At the r²SCAN level, Ti6NiAl (Pm-3) (+0.5% biaxial strain in the (001) plane) shows a volume of 15.8 Å³/atom.
According to MS1, Fe2GaC (P63/mmc) (remark: not the ground state) has a volume of 10.5 Å³/atom.
At the PBEsol+D3 level, CuPTe3 (No. 136) shows a density of states within about 0.4 eV of the Fermi level of 0.514 states/eV per atom.
At the r²SCAN level, InCdRbI4Br2 (No. 5) (+0.75% (001) biaxial strain) shows a volume of 42.7 Å³/atom.